First-principles data

| formula | system | theory | result |
|---|---|---|---|
| Na/Al co-substituted wurtzite ZnO with cation-site fractions of 25% Na and 25% Al | fully relaxed, single Zn₂₄Na₁₂Al₁₂O₄₈ SQS | r2SCAN+rVV10 | mean Zn charge state from Bader partitioning, positive for electron loss 1.28 e; mean Na charge state from Bader partitioning, positive for electron loss 0.86 e; mean Al charge state from Bader partitioning, positive for electron loss 2.56 e; mean O charge state from Bader partitioning, positive for electron loss -1.49 e |
| NaCl-type ZnO with 4.17% Na and 4.17% Ga substitution on the cation sublattice | fully relaxed, single Zn₄₄Na₂Ga₂O₄₈ SQS | r2SCAN+rVV10 | mean Zn charge state from Bader partitioning, positive for electron loss 1.33 e; mean Ga charge state from Bader partitioning, positive for electron loss 1.96 e; mean Na charge state from Bader partitioning, positive for electron loss 0.85 e; mean O charge state from Bader partitioning, positive for electron loss -1.34 e |
| NaCl-type ZnO with 8.33% Na and 8.33% Ga substitution on the cation sublattice | fully relaxed, single Zn₄₀Na₄Ga₄O₄₈ SQS | r2SCAN+rVV10 | mean Zn charge state from Bader partitioning, positive for electron loss 1.33 e; mean Ga charge state from Bader partitioning, positive for electron loss 1.96 e; mean Na charge state from Bader partitioning, positive for electron loss 0.85 e; mean O charge state from Bader partitioning, positive for electron loss -1.34 e |